First-principles data

low-density a-InGaZnO₄ (ρ = 5.53 g/cm³), O vacancy (charge +1; the missing O was bonded to 2 In and 1 Ga; nearest metals In at 2.0 Å, Ga at 2.0 Å, In at 2.7 Å, Ga at 2.9 Å and Zn at 3.3 Å) by DFT (r2SCAN) (remark: not checked against measurements; a learned potential made the glass; this form is never the stable one in HSE06) -> rms width of the whole ESR spectrum from In, Ga and H hyperfine coupling 152.0 mT, standard deviation of the complete electron paramagnetic resonance line shape from hyperfine coupling to all indium, gallium and hydrogen nuclei but the single largest contributor 36.4 mT, PR_spin (fraction of cell, ≈170 atoms) 0.051
non-crystalline In–Ga–Zn oxide with [In]:[Ga]:[Zn] = 3:1:2, interstitial H (charge 0; as H on metal; nearest metals In at 2.4 Å, Zn at 2.7 Å, Zn at 2.8 Å, Zn at 3.0 Å and In at 3.1 Å) by DFT (r2SCAN) (remark: not checked against measurements; a learned potential made the glass; the structure isn't a minimum in HSE06; this form is never the stable one in HSE06) -> rms width of the whole ESR spectrum from In, Ga and H hyperfine coupling 31.8 mT, standard deviation of the complete electron paramagnetic resonance line shape from hyperfine coupling to all indium, gallium and hydrogen nuclei but the single largest contributor 22.0 mT, PR_spin (fraction of cell, ≈170 atoms) 0.018
non-crystalline In–Ga–Zn oxide with [In]:[Ga]:[Zn] = 2:1:3, O vacancy (charge +1; the missing O was bonded to 2 In and 2 Zn; nearest metals In at 1.9 Å, Zn at 2.1 Å, In at 2.4 Å, Zn at 2.5 Å and Zn at 3.5 Å) by HSE06 on r²SCAN geometries (remark: not checked against measurements; a learned potential made the glass; this form is never the stable one in HSE06) -> rms width of the whole ESR spectrum from In, Ga and H hyperfine coupling 338.6 mT, standard deviation of the complete electron paramagnetic resonance line shape from hyperfine coupling to all indium, gallium and hydrogen nuclei but the single largest contributor 9.2 mT, PR_spin (fraction of cell, ≈160 atoms) 0.041
amorphous In-Ga oxide (In:Ga = 1:5), O vacancy (charge +1; the missing O was bonded to 1 In and 2 Ga; nearest metals Ga at 1.8 Å, In at 2.0 Å, Ga at 2.5 Å, Ga at 3.4 Å and Ga at 3.5 Å) by HSE06 on r²SCAN geometries (remark: not checked against measurements; a learned potential made the glass) -> rms width of the whole ESR spectrum from In, Ga and H hyperfine coupling 427.9 mT, standard deviation of the complete electron paramagnetic resonance line shape from hyperfine coupling to all indium, gallium and hydrogen nuclei but the single largest contributor 21.5 mT, PR_spin (fraction of cell, ≈180 atoms) 0.033
amorphous In-Zn oxide (In:Zn = 5:1), interstitial H (charge 0; as H on metal; nearest metals In at 2.0 Å, In at 2.1 Å, Zn at 3.1 Å, In at 3.2 Å and In at 3.5 Å) by LAK on r²SCAN geometries (remark: not checked against measurements; a learned potential made the glass; the structure isn't a minimum in HSE06; this form is never the stable one in HSE06) -> rms width of the whole ESR spectrum from In, Ga and H hyperfine coupling 45.4 mT, standard deviation of the complete electron paramagnetic resonance line shape from hyperfine coupling to all indium, gallium and hydrogen nuclei but the single largest contributor 31.9 mT, PR_spin (fraction of cell, ≈170 atoms) 0.036
amorphous oxide of Ga and Zn in the atomic ratio 1:1, O vacancy (charge +1; the missing O was bonded to 1 Ga and 3 Zn; nearest metals Ga at 1.8 Å, Zn at 2.1 Å, Zn at 2.7 Å, Ga at 2.8 Å and Zn at 3.1 Å) by DFT (r2SCAN) (remark: not checked against measurements; a learned potential made the glass; this form is never the stable one in HSE06) -> rms width of the whole ESR spectrum from In, Ga and H hyperfine coupling 116.8 mT, standard deviation of the complete electron paramagnetic resonance line shape from hyperfine coupling to all indium, gallium and hydrogen nuclei but the single largest contributor 4.5 mT, PR_spin (fraction of cell, ≈160 atoms) 0.029
amorphous oxide of Ga and Zn in the atomic ratio 1:2, O vacancy (charge +1; the missing O was bonded to 1 Ga and 2 Zn; nearest metals Ga at 1.9 Å, Zn at 2.2 Å, Zn at 2.3 Å, Zn at 3.3 Å and Zn at 3.4 Å) by LAK on r²SCAN geometries (remark: not checked against measurements; a learned potential made the glass; this form is never the stable one in HSE06) -> rms width of the whole ESR spectrum from In, Ga and H hyperfine coupling 56.2 mT, standard deviation of the complete electron paramagnetic resonance line shape from hyperfine coupling to all indium, gallium and hydrogen nuclei but the single largest contributor 1.8 mT, PR_spin (fraction of cell, ≈160 atoms) 0.049
non-crystalline Ga₂O₃, O vacancy holding one H (charge 0; as H on metal; the missing O was bonded to 3 Ga; nearest metals Ga at 1.1 Å, Ga at 1.8 Å, Ga at 3.0 Å, Ga at 3.5 Å and Ga at 3.7 Å) by LAK on r²SCAN geometries (remark: not checked against measurements; a learned potential made the glass; this form is never the stable one in HSE06) -> rms width of the whole ESR spectrum from In, Ga and H hyperfine coupling 40.8 mT, standard deviation of the complete electron paramagnetic resonance line shape from hyperfine coupling to all indium, gallium and hydrogen nuclei but the single largest contributor 7.3 mT, PR_spin (fraction of cell, ≈180 atoms) 0.038
amorphous In-Ga-Zn oxide (In:Ga:Zn = 2:1:2), O vacancy (charge +1; the missing O was bonded to 2 Ga and 1 Zn; nearest metals Ga at 1.7 Å, Zn at 2.0 Å, Ga at 2.3 Å, Zn at 3.0 Å and In at 3.1 Å) by HSE06 on r²SCAN geometries (remark: not checked against measurements; a learned potential made the glass; it may ionize in a larger cell; this form is never the stable one in HSE06) -> rms width of the whole ESR spectrum from In, Ga and H hyperfine coupling 92.2 mT, standard deviation of the complete electron paramagnetic resonance line shape from hyperfine coupling to all indium, gallium and hydrogen nuclei but the single largest contributor 27.9 mT, PR_spin (fraction of cell, ≈160 atoms) 0.038
non-crystalline In–Ga–Zn oxide with [In]:[Ga]:[Zn] = 1:4:1, O vacancy (charge +1; the missing O was bonded to 1 In and 2 Ga; nearest metals In at 1.2 Å, Ga at 2.6 Å, Ga at 3.1 Å, Ga at 3.3 Å and Zn at 3.4 Å) by DFT (r2SCAN) (remark: not checked against measurements; a learned potential made the glass; this form is never the stable one in HSE06) -> rms width of the whole ESR spectrum from In, Ga and H hyperfine coupling 851.9 mT, standard deviation of the complete electron paramagnetic resonance line shape from hyperfine coupling to all indium, gallium and hydrogen nuclei but the single largest contributor 8.6 mT, PR_spin (fraction of cell, ≈170 atoms) 0.021
amorphous oxide of In and Zn in the atomic ratio 1:5, O vacancy (charge +1; the missing O was bonded to 1 In and 4 Zn; nearest metals Zn at 2.0 Å, Zn at 2.0 Å, Zn at 2.0 Å, In at 2.5 Å and Zn at 2.7 Å) by DFT (r2SCAN) (remark: not checked against measurements; a learned potential made the glass; it may ionize in a larger cell; this form is never the stable one in HSE06) -> rms width of the whole ESR spectrum from In, Ga and H hyperfine coupling 16.4 mT, standard deviation of the complete electron paramagnetic resonance line shape from hyperfine coupling to all indium, gallium and hydrogen nuclei but the single largest contributor 10.7 mT, PR_spin (fraction of cell, ≈150 atoms) 0.106
non-crystalline In–Ga–Zn oxide with [In]:[Ga]:[Zn] = 2:3:1, O vacancy (charge +1; the missing O was bonded to 2 In and 1 Ga; nearest metals In at 2.3 Å, In at 2.4 Å, Ga at 2.9 Å, In at 3.0 Å and Zn at 3.4 Å) by DFT (r2SCAN) (remark: not checked against measurements; a learned potential made the glass; it may ionize in a larger cell; this form is never the stable one in HSE06) -> rms width of the whole ESR spectrum from In, Ga and H hyperfine coupling 596.2 mT, standard deviation of the complete electron paramagnetic resonance line shape from hyperfine coupling to all indium, gallium and hydrogen nuclei but the single largest contributor 42.6 mT, PR_spin (fraction of cell, ≈170 atoms) 0.039